First-principles data

Co–CH₃NC(CH₃)NCH₂ bond scission in Co(CH₃NC(CH₃)NCH₂)(Me-amd)* yielding Co(Me-amd)* + CH₃NC(CH₃)NCH₂* on CoSi₂(110) with Co/Si termination (Me-amd: N,N'-dimethylacetamidinate) was studied in RPBE//rev-vdW-DF2 (remark: this method puts whole depositions too far uphill), where its reaction energy for separately adsorbed reactants and products equals -2.91 eV.
An O atom (bonded to 2 Ga and 1 Zn; 2.90 Å from the defect) at interstitial H (charge +1; as a hydroxyl; nearest metals Ga at 2.4 Å, Zn at 2.5 Å, Ga at 3.0 Å, Ga at 3.1 Å and Ga at 3.2 Å) in non-crystalline Ga-Zn oxide of metal composition Ga:Zn = 5:1 was studied in r2SCAN (remark: such values missed their lab check; a learned potential made the glass), where its ¹⁷O quadrupole coupling constant (C_Q) equals 5.50 MHz and its quadrupolar asymmetry equals 0.12.
Rh in place of one Si atom 0.4 Å below the Si-terminated NbSi2(10-12) surface was studied in RPBE on rescaled rev-vdW-DF2 geometries (remark: the same calculation in rev-vdW-DF2 missed its lab check on pure metals), where its E_sub (Rh replacing Si, solid Rh and Si as references) equals 0.61 eV and its segregation energy relative to the equivalent site 4.1 Å below the surface (negative if this site is favored) equals -0.70 eV.
A Tc-on-Si substitution (TcSi) in β-Si₃N₄ (charge +1, spin 1, about Cs symmetry, nucleus: Tc with 4 N at 1.83 to 1.92 Å, part of the defect and with the most spin) was studied in r2SCAN on HSE06 geometries (remark: transition-metal guests' couplings missed their lab check; the orbital term is left out, and may be large), where its A_iso(⁹⁹Tc) equals -257 MHz and its ⁹⁹Tc dipolar hyperfine constant b (A∥ = a + 2b) equals 33.6 MHz.
Within optB86b-vdW on r2SCAN geometries, an Y-on-Si substitution (YSi) in MoSi₂ [I4/mmm] (remark: not checked against measurements; may not be converged with the cell's size) is found to have a solution energy of Y relative to bulk Y and bulk Si of 2.74 eV.
Ti on Sn's site in rutile SnO2 [P42/mnm] (net spin 1 μB at charge +1 and 0 μB at charge 0) was studied in HSE06 (remark: from an extrapolated curve; such barriers missed their lab check, and real ones can be far lower), where its activation barrier for capture of an electron at charge +1, Marcus model equals 0.41 eV, its classical hole-capture energy barrier from the crossing of the configuration-coordinate curves, initial charge 0 equals 0.17 eV and its Marcus barrier for hole capture in charge state 0 equals 0.17 eV.
One Kr atom in a-Zr₂Al₂O₇ was studied in transition-state theory on r2SCAN+rVV10 (remark: not checked against measurements; a learned potential made the glass; uncertain by an order of magnitude or more; a real film may be far more permeable; in some cells the gas only turns or shifts at the saddle, or a lower path may be missing, or what the saddle joins is unconfirmed, or the barrier is only a lower bound for its path), where its log10 of the permeation coefficient in mol/(m·s·Pa) (low-pressure limit, 25 °C, median of 5 cells) equals -121.1, its log10 of the permeation coefficient in mol/(m·s·Pa) (low-pressure limit, 200 °C, median of 5 cells) equals -81.7 and its log10 of the permeation coefficient in mol/(m·s·Pa) (low-pressure limit, 400 °C, median of 5 cells) equals -61.8.
A C atom (in C4H11N2Sb; bonded to 3 H and N; C-N 1.47 Å; one of 2 alike) of the adsorbed product of the step O-Sb(NMe2)2* + H → O-Sb(NMe2)(NMeCH2)* + H2 (earlier: Sb(NMe2)3 binds at O-H and loses NMe2 as HNMe2) on α-cristobalite SiO2(101) with 4.9 single silanols per nm² (coverage 0.61 per nm²) was studied in r2SCAN ΔSCF on r2SCAN+rVV10 geometries (remark: not checked against measurements; the product may have lower forms; less sure, as electrons probably drifted into a level that the hole pulls down), where its core-level C 1s binding-energy shift (relative to C bonded to 3 H and N in gaseous Sb(NMe2)3) equals 0.32 eV and its final-state (screening) part of the C 1s shift (relative to C bonded to 3 H and N in gaseous Sb(NMe2)3) equals -0.60 eV.
Within transition-state theory on rev-vdW-DF2 with r2SCAN+rVV10's prefactor, a single Ni adatom on Si(100)-(2×1), with one OH and one H on each dimer, and every OH on the same side of the row (remark: the same calculation in r2SCAN+rVV10 missed its lab check on barriers; it lies within the top layers, so is no ordinary adatom; the saddle lies beneath the surface) is found to have a jump rate per path along the easiest diffusion direction at 25 °C of 100 s⁻¹, a jump rate per path along the easiest diffusion direction at 100 °C of 14000 s⁻¹, a jump rate per path along the easiest diffusion direction at 250 °C of 3.8e+06 s⁻¹ and a jump rate per path along the easiest diffusion direction at 400 °C of 8.4e+07 s⁻¹.
Within PBEsol, the H adatom on the (111) surface of Co [Fm3̄m] (non-reconstructed (332) vicinal, 11.3 Å terraces between close-packed type-B steps with triangular microfacets, H binding to 2 Co on the step edge and 1 at the step bottom, H–H spacing 7.3 Å along the step) is found to have a vertical distance above the unrelaxed step edge of -0.24 Å, an in-plane offset Δx from the unrelaxed step edge in the step-down direction of 1.09 Å and a shortest H-Co interatomic distance of 1.72 Å.
An Al atom (bonded to 3 Cl, and to Ge of the surface) of intact adsorbed AlCl3 on bare Si₀.₅Ge₀.₅(100) in the p(2×2) buckled-dimer reconstruction (0.82 nm⁻² coverage) was studied in PBEsol ΔSCF on r2SCAN+rVV10 geometries (remark: not checked against measurements; one random arrangement of the alloy), where its ΔE_B(Al 2p3/2) relative to Al bound to 3 Cl in AlCl₃(g) equals -3.25 eV.
the oxidative addition Pt(CH₃)₂(CO)(g) + GeH₄(g) → PtH(GeH₃)(CH₃)₂(CO)(g) was studied in ωB97M-V//ωB97X-D3(BJ) (remark: this method missed its lab check on transition metals' reaction enthalpies; a species has a lower, rearranged form; the bond is only partly broken in the product), where its ΔH_rxn at 298 K equals -75.1 kJ mol⁻¹, its ΔG_r at 1 bar and 100 °C equals -21.9 kJ mol⁻¹, its ΔG_r at 1 bar and 200 °C equals -7.2 kJ mol⁻¹, its ΔG_r at 1 bar and 300 °C equals 7.3 kJ mol⁻¹ and its ΔG_r at 1 bar and 400 °C equals 21.7 kJ mol⁻¹.